compound & space group & functional & volume [Å³/atom] \\
\hline
BaPt2 & Fd-3m & LDA & 20.1 \\